DFT results

We ran r2SCAN with HSE06 band edges on a Lu-on-Nb antisite in LuNbO4 (P2/c) (growth conditions giving the lowest defect formation energy) and found that its midgap formation energy is 0.95 eV.
When Ca at the Y position in Gd2S3-type Y2O3 (4c site at fractional coordinates (0.18, 0.25, 0.2), growth optimized for forming this defect) is calculated with r2SCAN with HSE06 band edges, the midgap formation energy is -0.02 eV.
We ran r2SCAN with HSE06 band edges on Mo at the Nb position in Ba4Nb2O9 (P63/m) (growth conditions giving the lowest defect formation energy) (remark: further charges may be stable) and found that its midgap formation energy is -0.45 eV.
When V on Al's site in BaAl(BO3)F2 (P-62c) (in the growth that favours it most) is calculated with r2SCAN with HSE06 band edges, the midgap formation energy is 0.57 eV.
When Tb at the Mg position in modified spinel Mg2SiO4 (Wyckoff 4e, fractional coordinates (0, 0.25, 0.03), defect formation energy minimized over allowed chemical potentials) is calculated with r2SCAN with HSE06 band edges (remark: further charges may be stable), the midgap formation energy is 1.09 eV.
We ran r2SCAN with HSE06 band edges on Nb at the Hf position in Hf7ZrO16 (P1) (Wyckoff position 1a at (0.02, 0.02, 0.5), chemical potentials most favourable to the defect) and found that its midgap formation energy is -0.48 eV.
We ran r2SCAN with HSE06 band edges on Pb on Bi's site in Bi4Ta2O11 (P-1) (site 2i at 0.07 0.05 0.32, in the growth that favours it most) and found that its midgap formation energy is -0.15 eV.
We ran r2SCAN with HSE06 band edges on interstitial As in anatase TiO2 (I41/amd) (in the growth that favours it most) (remark: further charges may be stable) and found that its midgap formation energy is -2.40 eV.
We ran r2SCAN with HSE06 band edges on an In-on-Nb antisite in wolframite-type InNbO4 (growth conditions giving the lowest defect formation energy) and found that its midgap formation energy is 1.96 eV.
We ran r2SCAN with HSE06 band edges on Ti on La's site in hexagonal La2O3 (P-3m1) (in the growth that favours it most) and found that its midgap formation energy is -0.03 eV.
We ran r2SCAN with HSE06 band edges on Mn at the Hf position in HfZr3O8 (P1) (growth conditions giving the lowest defect formation energy) and found that its midgap formation energy is 0.75 eV.
We ran r2SCAN with HSE06 band edges on S at the F position in Ba2ScO3F (I4mm) (growth conditions giving the lowest defect formation energy) and found that its midgap formation energy is 1.08 eV.